Computed values

HSE06 run on monoclinic zirconia in P2_1/c, Cr_{Zr} center, charge 0, spin 1, about C1 symmetry, nucleus: Zr with 7 O at 2.06 to 2.28 Å, 3.27 Å from the atom with the most spin (remark: not checked against measurements) finished: e²qQ/h (⁹¹Zr) = -25.9 MHz, asymmetry parameter of the electric-field-gradient (EFG) tensor = 0.08